[PBE+D3(BJ)] 3R-MoS2 (R3m), sheet, 4 layers (remark: doubtful): electron affinity = 4.17 eV; vs measured: MoS2 (P63/mmc): electron affinity 4 eV
[r2SCAN+rVV10] 3R-MoSe2 (R3m, rhombohedral), 2D sheet, 4L (remark: doubtful): electron affinity = 4.06 eV